Na2CdSnSe2S2 (C2)
functional: r2SCAN
density: 3.641 g/cm³
mean distance to the nearest neighbour: 2.552 Å
lattice constant a: 9.255 Å
lattice constant b: 10.44 Å
lattice constant c: 6.547 Å
β of the conventional cell: 134.0 °